Computed values

Crystal & Symmetry & System & Functional & Net spin moment of the cell [μB] & Largest spin moment on one atom [μB] \\
\hline
MgCdI₄ & R3̄m & Cu dopant on a Cd site, 1 out of 4 & rVV10 & 1 & 0.322 \\
ZnCrAlS₄ & Imma & Ga dopant on an Al site, 1 out of 4 & r2SCAN & 12 & 2.869 \\